{"formula": "a-HfO2 (F coverage: 6.7 nm⁻²)", "case": "bis(cyclopentadienyl)ruthenium adsorbed, 1.19 nm² surface unit cell", "xc": "HSE06-D3(BJ)//r²SCAN+rVV10", "remark": "not checked against measurements; one patch of a glass that a learned potential made; the slab has a lower form", "molecular adsorption energy (negative if bound) [eV]": -1.30}
{"formula": "bare W(110)", "case": "reaction HfCp(NMe2)3 → C11H22HfN3* + H* (by C-H scission; HfCp(NMe2)3 = (cyclopentadienyl)tris(dimethylamido)hafnium) at a full inhibitor layer of butanethiol (bound by BuSH → C4H9S* + ½ H2; 6.1 per nm²), 1.48 nm² cell, gas at 10 Pa", "xc": "transition-state theory on optB88-vdW//r²SCAN+rVV10", "remark": "not checked against measurements; from a constrained structure, not a true saddle; the final products' energy is unknown; with estimated vibrations", "log10 of the net rate per site in s⁻¹, ignoring competing reactions (150 °C)": -102.2, "log10 of the net rate per site in s⁻¹, ignoring competing reactions (250 °C)": -84.0, "log10 of the net rate per site in s⁻¹, ignoring competing reactions (350 °C)": -71.6}
{"formula": "a-SiO2 with a surface OH coverage of 4.1 per nm²", "case": "tetrakis(dimethylamido)molybdenum adsorbed on a full inhibitor layer of bis(dimethylamino)dimethylsilane (bound by SiMe2(NMe2)2 + H* → SiC4H12N* + C2H7N; 2.1 per nm²), less one molecule per cell,, 1.45 nm² supercell, gas pressure 10 Pa", "xc": "transition-state theory on r²SCAN+rVV10", "remark": "not checked against measurements; one patch of a glass that a learned potential made; the reference layer relaxed to a lower form; the slab has a lower form; with estimated vibrations", "log10 of the equilibrium fractional coverage by the intact molecule, ignoring reactions (250 °C)": -8.9}
{"formula": "amorphous WO3 with 4.1 OH per nm² (a model of tungsten's native oxide)", "case": "reaction O-H* + MoO2Cl2 → O-MoO2Cl* + HCl at a full inhibitor layer of trimethoxy(propyl)silane (bound by Si(nPr)(OMe)3 + H* → SiC5H13O2* + CH4O; 2.0 per nm²), less one molecule per cell,, 1.46 nm² cell", "xc": "optB88-vdW//r²SCAN+rVV10", "remark": "not checked against measurements; from a constrained structure, not a true saddle; one patch of a glass that a learned potential made", "transition-state energy (relative to the separated reactants) [eV]": -0.49, "activation barrier (from the adsorbed state) [eV]": 0.43, "shift of the transition-state energy by the inhibitor (inhibited less uninhibited surface, each at its best site) [eV]": -0.22}
{"formula": "bare Cu(100)", "case": "MoCl5 adsorbed on a full inhibitor layer of aniline (bound by aniline → C6H6N* + ½ H2; 3.9 per nm²), 1.01 nm² cell, gas at 10 Pa", "xc": "transition-state theory on r²SCAN+rVV10", "remark": "not checked against measurements; it binds more strongly between the inhibitors; rates may be too high at low temperature; the adsorbed precursor is ionized, so this holds only at about one per cell; with estimated vibrations", "log10 of the equilibrium fractional coverage by the intact molecule, ignoring reactions (400 °C)": -4.3}
{"formula": "(0001)-oriented Ru with a (2×2) superstructure of hcp-bound O (one O per four surface Ru atoms)", "case": "reaction Hf(MeCp)2Me(OMe) → Hf(MeCp)2(OMe)* + Me* (Hf(MeCp)2Me(OMe) = methoxo(methyl)bis(methylcyclopentadienyl)hafnium), 1.01 nm² supercell, gas pressure 10 Pa", "xc": "transition-state theory on rev-vdW-DF2//r²SCAN+rVV10", "remark": "this method missed its lab check on sticking probabilities; a lower path may exist; crowded by its periodic images", "Arrhenius activation energy of the reaction from the adsorbed state (250 °C) [eV]": 0.13, "log10 of the rate constant of the reaction from the adsorbed state in s⁻¹ (250 °C)": 12.2, "log10 of the reverse rate constant in s⁻¹ (250 °C)": 0.7, "log10 of the forward rate per site in s⁻¹, ignoring the reverse reaction (250 °C)": 4.1}
{"formula": "clean TiN(100) surface", "case": "inhibitor layer of (dimethylamino)dimethyl(octyl)silane (bound by SiMe2(nOct)(NMe2) → SiC12H28N* + ½ H2), 1.78 nm² surface unit cell", "xc": "optB88-vdW//r²SCAN+rVV10", "remark": "r2SCAN+rVV10 missed its lab check on layers' densities and losses; this layer may not form", "saturation coverage (until sites run out or further molecules gain over 0.5 eV less than the first) [molecules per nm²]": 1.1}
{"formula": "amorphous Al2O3 with 7.2 OH per nm², carrying the product of O-H* + MoCp2H2 → O-MoH2(C5H5)* + CpH", "case": "H2 adsorbed, 1.11 nm² supercell, gas pressure 10 Pa", "xc": "transition-state theory on r²SCAN+rVV10", "remark": "not checked against measurements; one patch of a glass that a learned potential made; the slab has a lower form", "log10 of the equilibrium fractional coverage by the intact molecule, ignoring reactions (250 °C)": -7.4}
{"formula": "NH2/NH-terminated amorphous Si3N4 (4.3 NH2/nm², 4.3 NH/nm²)", "case": "tetrakis(dimethylamido)hafnium adsorbed on a full inhibitor layer of (3-aminopropyl)triethoxysilane (bound by APTES → SiC9H22NO3* + H*; 1.7 per nm²), 1.16 nm² supercell, gas pressure 10 Pa", "xc": "transition-state theory on ωB97M-V//r²SCAN+rVV10", "remark": "not checked against measurements; one patch of a glass that a learned potential made; the reference layer relaxed to a lower form; the slab has a lower form; with estimated vibrations", "log10 of the equilibrium fractional coverage by the intact molecule, ignoring reactions (250 °C)": -10.8}
{"formula": "H-terminated Si0.5Ge0.5(100)-(2×1) (one H per dimer atom)", "case": "reaction Si-H* + HfCp(NMe2)3 → Si-NMe2* + HfH(C5H5)(NMe2)2 (HfCp(NMe2)3 = (cyclopentadienyl)tris(dimethylamido)hafnium), 1.22 nm² surface unit cell", "xc": "r²SCAN+rVV10", "remark": "one random arrangement of the alloy", "length of the new Si-N bond in the product [Å]": 1.73}
{"formula": "H-terminated Si(100)-(2×1), one H per surface dimer atom", "case": "reaction C4H10O3P* + H2O → BuPO3H2 + OH* at a full inhibitor layer of butylphosphonic acid (bound by BuPO3H2 + H* → PC4H10O3* + H2; 5.1 per nm²), 1.18 nm² supercell, gas pressure 10 Pa", "xc": "transition-state theory on rev-vdW-DF2//r²SCAN+rVV10", "remark": "r2SCAN+rVV10 missed its lab check on layers' densities and losses", "log10 of the net rate per site in s⁻¹, ignoring competing reactions (150 °C)": -6.7, "log10 of the net rate per site in s⁻¹, ignoring competing reactions (250 °C)": -5.4, "log10 of the net rate per site in s⁻¹, ignoring competing reactions (350 °C)": -4.5, "log10 of the net rate per site in s⁻¹, ignoring competing reactions (450 °C)": -3.8}